r2SCAN-D4//PBE0-D3(BJ) gives the gas-phase reaction Ta((CH3)3CN)(N(CH3)2)3 → Ta((CH3)3CN)(CH3NCH2)(N(CH3)2) + HN(CH3)2 (remark: the same calculation in ωB97M-V missed its lab check on main-group barriers; the saddle lies below the separated products) a ΔH‡_298 (single step) of 149.4 kJ/mol.
ωB97M(2)//PBE0-D3(BJ) predicts that the gas-phase reaction VF4 + H2O → VF3(OH) + HF (remark: not checked against measurements; the barrier from the reactants' complex may be much higher) has an enthalpy of activation, ΔH‡, at T = 298 K for a single step, with separated reactants as the zero of enthalpy of 22.4 kJ/mol.
r2SCAN-D4//ωB97X-D3(BJ) gives the gas-phase reaction HF + cyclo[OSiH2OSiH2OSiH2OSiH2] → HOSiH2OSiH2OSiH2OSiH2F (second reactant: a molecular model of a siloxane ring of four Si; surface modeled: silica) (remark: not checked against measurements) a ΔH‡ (298 K, singlet path, vs. separated reactants) of 56.5 kJ/mol.
PW6B95-D3(BJ)//ωB97X-D3(BJ) gives the metathesis reaction Ti(CH3)Cl3 + SiH2Cl2 → TiCl4 + SiH2ClCH3 in the gas phase (remark: not checked against measurements) a ΔH‡ (298 K, singlet path, vs. separated reactants) of 91.2 kJ/mol.
PW6B95-D3(BJ)//ωB97X-D3(BJ) predicts that the protonolysis reaction WCl6 + HN(CH3)2 → W(N(CH3)2)Cl5 + HCl in the gas phase (remark: the same calculation in ωB97M-V missed its lab check on activation energies) has a ΔH‡ (298 K, singlet path, vs. separated reactants) of 71.3 kJ/mol.
CCSD(T)//PBE0-D3(BJ) predicts that the gas-phase reaction SbH2(OEt) → SbH + EtOH (remark: not checked against measurements; the products need a change of spin) has a ΔH^‡(298 K), single step of 190.6 kJ/mol.
ωB97M(2)//PBE0-D3(BJ) gives the gas-phase reaction Y(iPr-fmd)3 + NH3 → Y(NH2)(iPr-fmd)2 + HiPr-fmd (iPr-fmd: N,N'-diisopropylformamidinato) (remark: not checked against measurements; the saddle lies below the separated products; the barrier from the reactants' complex may be much higher) an enthalpy of activation, ΔH‡, at T = 298 K for a single step, with separated reactants as the zero of enthalpy of 9.1 kJ/mol.
PW6B95-D3(BJ)//ωB97X-D3(BJ) predicts that the gas-phase addition VOCl3 + HCl → V(OH)Cl4 (remark: not checked against measurements) has a ΔH‡ (298 K, singlet path, vs. separated reactants) of 103.8 kJ/mol.
PBE0-D3(BJ) gives the gas-phase reaction Li(NEt2) → LiH + EtN=CHMe (remark: not checked against measurements; the saddle lies below the separated products) a ΔH^‡(298 K), single step of 89.0 kJ/mol and a STS − S_reactants at 298 K and 1 bar, single step of 6 J/(mol K).
r2SCAN-D4//PBE0-D3(BJ) gives the gas-phase reaction AlH2(SiMe3) → AlH + SiHMe3 (remark: not checked against measurements) a ΔH^‡(298 K), single step of 147.3 kJ/mol.
CCSD(T)//PBE0-D3(BJ) gives the gas-phase reaction WHBr3 → WBr2 + HBr (remark: not checked against measurements; the program warned about an electronic state; the products need a change of spin) a ΔH^‡(298 K), single step of 309.0 kJ/mol.
PBE0-D3(BJ)//ωB97X-D3(BJ) gives the addition reaction MoOF4 + SiH4 → Mo(SiH3)(OH)F4 in the gas phase (remark: not checked against measurements) a ΔH‡ (298 K, singlet path, vs. separated reactants) of 209.5 kJ/mol.
PBE0-D3(BJ) predicts that the gas-phase reaction Y(iBu)3 → YH(iBu)2 + Me2C=CH2 (remark: not checked against measurements; the saddle lies below the separated products) has a ΔH^‡(298 K), single step of 59.0 kJ/mol and a STS − S_reactants at 298 K and 1 bar, single step of 1 J/(mol K).
CCSD(T)//PBE0-D3(BJ) gives the gas-phase reaction SeEt2 → SeHEt + C2H4 (remark: not checked against measurements) a ΔH^‡(298 K), single step of 250.6 kJ/mol.
ωB97M-V//ωB97X-D3(BJ) gives the gas-phase reaction Al(CH3)3 + cyclo[NHSiH2NHSiH2] → Al(cyclo[NSiH2NHSiH2])(CH3)2 + CH4 (second reactant: a molecular model of a silazane ring of two Si; surface modeled: silicon nitride) (remark: not checked against measurements; a structure keeps a stray imaginary mode) a ΔH‡ (298 K, singlet path, vs. separated reactants) of 6.8 kJ/mol.
r2SCAN-D4//PBE0-D3(BJ) predicts that the gas-phase reaction Ta(NEtMe)5 + H2S → Ta(NEtMe)4(SH) + HNEtMe (remark: not checked against measurements; the barrier from the reactants' complex may be much higher) has an enthalpy of activation, ΔH‡, at T = 298 K for a single step, with separated reactants as the zero of enthalpy of 10.4 kJ/mol.
rev-vdW-DF2//PBE0-D3(BJ) predicts that the gas-phase reaction Al(CH3CH(CH2)CH3)2(MeCp) → Al(CH3CH(CH2)CH3)(MeCp)(CH3) + CH3CHCH2 (remark: the same calculation in ωB97M-V missed its lab check on main-group barriers; a bond opens before this saddle, over an unknown barrier) has a ΔH‡_298 (single step) of 146.9 kJ/mol.
CCSD(T)//ωB97X-D3(BJ) predicts that the gas-phase reaction SiBr4 + HCOOH → SiBr3OCHO + HBr (remark: the same calculation in ωB97M-V missed its lab check on activation energies; part of the path wasn't followed, so the barrier may be higher; its basis overbinds saddles with such heavy atoms, so the barrier is probably too low) has a ΔH‡ (298 K, singlet path, vs. separated reactants) of 79.3 kJ/mol.
ωB97M(2)//PBE0-D3(BJ) gives the gas-phase reaction Al(CH3)Br2 → AlBr + CH3Br (remark: the same calculation in ωB97M-V missed its lab check on main-group barriers; the program warned about an electronic state) a ΔH‡_298 (single step) of 421.0 kJ/mol.
PBE0-D3(BJ) predicts that the gas-phase reaction Pt(CH2CHCH2)2 → PtH(CH2CHCH2) + CH2CCH2 (remark: the same calculation in ωB97M-V missed its lab check on main-group barriers; the saddle lies below the separated products; a bond opens before this saddle, over an unknown barrier) has a ΔH‡_298 (single step) of 129.6 kJ/mol and a transition-state entropy relative to reactants at 298 K and 1 bar, one step of 18 J/(mol K).
PBE0-D3(BJ)//ωB97X-D3(BJ) gives the gas-phase reaction H2O + cyclo[OSiH2OSiH2] → HOSiH2OSiH2OH (second reactant: a molecular model of a siloxane ring of two Si; surface modeled: silica) (remark: not checked against measurements) a ΔH‡ (298 K, singlet path, vs. separated reactants) of 37.1 kJ/mol.
PW6B95-D3(BJ)//ωB97X-D3(BJ) predicts that the gas-phase protolysis RuCp2 + N2H4 → Ru(NH2NH)Cp + CpH (remark: the same calculation in ωB97M-V missed its lab check on activation energies; the saddle lies below the separated products; part of the path wasn't followed, so the barrier may be higher) has a ΔH‡ (298 K, singlet path, vs. separated reactants) of 196.7 kJ/mol.
ωB97M-V//ωB97X-D3(BJ) gives gas-phase abstraction from Al(CH3)2Cl by atomic hydrogen to form Al(CH3)2 and HCl (remark: this method missed its lab check on activation energies; the saddle lies below the separated products) an activation enthalpy at 298 K relative to the separated reactants on the doublet surface of 81.2 kJ/mol.
PBE0-D3(BJ) predicts that the gas-phase reaction Ga(NiPr2)3 → GaH(NiPr2)2 + iPrN=CMe2 (remark: not checked against measurements) has a ΔH^‡(298 K), single step of 147.9 kJ/mol and a STS − S_reactants at 298 K and 1 bar, single step of -18 J/(mol K).
ωB97M(2)//PBE0-D3(BJ) gives the gas-phase reaction Al(CH3)ClI → AlCl + CH3I (remark: the same calculation in ωB97M-V missed its lab check on main-group barriers; the program warned about an electronic state) a ΔH‡_298 (single step) of 401.5 kJ/mol.
ωB97M(2)//PBE0-D3(BJ) gives the gas-phase reaction Al(CH2CHCH2)(C2H5)2 → AlH(CH2CHCH2)(C2H5) + C2H4 (remark: the same calculation in ωB97M-V missed its lab check on main-group barriers; a bond opens before this saddle, over an unknown barrier) a ΔH‡_298 (single step) of 137.4 kJ/mol.
PBE0-D3(BJ) predicts that the gas-phase reaction Co(iPr-amd)3 + H2O → Co(OH)(iPr-amd)2 + HiPr-amd (iPr-amd: N,N'-diisopropylacetamidinato) (remark: not checked against measurements; the products need a change of spin; the barrier from the reactants' complex may be much higher) has an enthalpy of activation, ΔH‡, at T = 298 K for a single step, with separated reactants as the zero of enthalpy of 67.9 kJ/mol and an activation entropy at 298 K and 1 bar for a single step, relative to separated reactants of -155 J/(mol K).
CCSD(T)//PBE0-D3(BJ) gives the gas-phase reaction MoCpH(CO)3 + H2 → MoH2(CO)3 + CpH (remark: not checked against measurements; the saddle lies below the separated products; oxidative addition wasn't searched) an enthalpy of activation, ΔH‡, at T = 298 K for a single step, with separated reactants as the zero of enthalpy of 262.6 kJ/mol.
CCSD(T)//PBE0-D3(BJ) predicts that the gas-phase reaction MoCp2H2 + NH3 → MoCp2H(NH2) + H2 (remark: not checked against measurements; the barrier from the reactants' complex may be much higher) has an enthalpy of activation, ΔH‡, at T = 298 K for a single step, with separated reactants as the zero of enthalpy of 270.5 kJ/mol.
r2SCAN-D4//PBE0-D3(BJ) predicts that the gas-phase reaction Ca(NEt2)2 → CaH(NEt2) + EtN=CHMe (remark: not checked against measurements; the saddle lies below the separated products) has a ΔH^‡(298 K), single step of 84.5 kJ/mol.
ωB97M(2)//PBE0-D3(BJ) gives the gas-phase reaction Se(NiPr2)2 → SeH(NiPr2) + iPrN=CMe2 (remark: not checked against measurements) a ΔH^‡(298 K), single step of 167.7 kJ/mol.
r2SCAN-D4//PBE0-D3(BJ) gives the gas-phase reaction W(OiPr)5 → WH(OiPr)4 + Me2CO (remark: not checked against measurements; the saddle lies below the separated products) a ΔH^‡(298 K), single step of 151.4 kJ/mol.